Simulation summary

[r²SCAN+rVV10] Ti₂MoAs₅ (C2/m): density = 6.82 g/cm³, energy above competing phases = 114 meV/atom, cohesive energy = 4.45 eV/atom, states at Fermi level = 0.45 per eV per atom